Calculations on a (110) surface slab of Ta2NbRu2Cu (~8 Å thick, outermost Ru replaced by Co) with r²SCAN yield a work function φ of 4.10 eV.